[DFT (r2SCAN)] HfTiMo2N4(010) surface [C2/m, No. 12], 7.2 Å thick: calculated band gap = 0.00 eV
[DFT (r2SCAN)] MgHg3SeTe3 [R3m]: lattice constant a = 4.572 Å, lattice constant c = 44.49 Å, density = 6.729 g/cm³, mean distance to the nearest neighbour = 2.765 Å, shortest distance between two atoms = 2.675 Å
[vdW-DF3-opt1] 1T-tantalum disulfide: density of states within about 0.4 eV of the Fermi level = 0.473 states/eV per atom
[GAM] Ba2ZrFeO6 [I4/mmm], neutral N interstitial, 30-atom cell: density of states within about 0.4 eV of the Fermi level = 0.158 states/eV per atom, spin polarisation near the Fermi level = 42.44 %, net spin moment of the cell = 13.12 μB, largest spin moment on one atom = 3.920 μB